First-principles data

[r²SCAN on HSE06 geometries] BN [F-43m], Cr on B's site, charge -1, spin 2, about Cs symmetry, nucleus: B with 4 N at 1.50 to 1.59 Å, 2.59 Å from the atom with the most spin (remark: in a test radical the isotropic part was over 25% off the all-electron value): ¹¹B Fermi contact term A_iso = 2.89 MHz, ¹¹B anisotropic hyperfine constant b (A∥ = a + 2b) = 1.22 MHz